Task: estimate the DFT-LDA result for orthorhombic Sb2SeS2 [Pnma, no. 62] (remark: doubtful: it includes the strain energy of another functional's geometry).
Answer: mixing enthalpy with respect to Pnma Sb2Se3 and Pnma Sb2S3 0.735 meV/atom

Q: What does r2SCAN+D3(BJ) give for orthorhombic ordered Sb2Se2.5S0.5 [Pmn21, no. 31] (remark: doubtful: it includes the strain energy of another functional's geometry)?
A: The mixing enthalpy with respect to Pnma Sb2Se3 and Pnma Sb2S3 is 1.942 meV/atom.